NaTbMgZr2B5 (space group P-3)
functional: r2SCAN+rVV10
remark: 4f moments left out
magnetic moment: 0.00 Bohr magnetons per atom

A15 Mo3Ge (space group Pm-3n)
functional: DFT-r2SCAN
magnetic moment: 0.00 Bohr magnetons per atom

Li2AgAlAs2 (space group #134)
functional: r2SCAN+rVV10
magnetic moment: 0.00 Bohr magnetons per atom

V2Si2O8(OH)2·H2O (space group #18)
functional: r2SCAN+U+rVV10
magnetic moment: 0.00 Bohr magnetons per atom

strontium germanate (space group #88)
functional: DFT-r2SCAN
magnetic moment: 0.00 Bohr magnetons per atom

GdScTeO6 (space group #150)
functional: DFT-r2SCAN
remark: the magnetic order is undecided
magnetic moment: 0.78 Bohr magnetons per atom

Zn4Po3Se (space group #121)
functional: DFT-r2SCAN
magnetic moment: 0.00 Bohr magnetons per atom

Ca3Fe2Si3O12 (space group #230)
functional: r2SCAN+U
magnetic moment: 0.00 Bohr magnetons per atom

ZnHf2O5 (space group #63)
functional: DFT-HSE06
magnetic moment: 0.00 Bohr magnetons per atom

Y7Cu16Sc8GaTe32 (space group #8)
functional: HSEsol
magnetic moment: 0.00 Bohr magnetons per atom

Ca8Ge11MoO32 (space group #5)
functional: DFT-r2SCAN
remark: the magnetic order is undecided
magnetic moment: 0.04 Bohr magnetons per atom

PdPt2Cu (space group Cmmm)
functional: DFT-r2SCAN
magnetic moment: 0.00 Bohr magnetons per atom

CoNiSn3 (space group #58)
functional: DFT-r2SCAN
magnetic moment: 0.00 Bohr magnetons per atom

Ca6N2Te3 (space group R-3c)
functional: r2SCAN+rVV10
magnetic moment: 0.00 Bohr magnetons per atom

AcTa3O9 (space group Pnma)
functional: DFT-r2SCAN
magnetic moment: 0.00 Bohr magnetons per atom

IrAu7Zn8Sn8 (space group #111)
functional: DFT-r2SCAN
magnetic moment: 0.00 Bohr magnetons per atom

Hf2Pb (space group P63/mmc)
functional: DFT-r2SCAN
magnetic moment: 0.00 Bohr magnetons per atom

BaSnS2 (space group #14)
functional: DFT-r2SCAN
magnetic moment: 0.00 Bohr magnetons per atom

Sc2AsSe (space group #166)
functional: DFT-PBEsol
magnetic moment: 0.00 Bohr magnetons per atom

Li5InO4 (space group #61)
functional: DFT-HSE06
magnetic moment: 0.00 Bohr magnetons per atom

Th2SiTe2 (space group #164)
functional: r2SCAN+D4
magnetic moment: 0.00 Bohr magnetons per atom

RbYHf2O6 (space group #162)
functional: r2SCAN+rVV10
magnetic moment: 0.00 Bohr magnetons per atom

jeppeite (potassium hexatitanate) (space group #12)
functional: DFT-r2SCAN
magnetic moment: 0.00 Bohr magnetons per atom

Co6Ga2N (space group #139)
functional: DFT-r2SCAN
magnetic moment: 0.00 Bohr magnetons per atom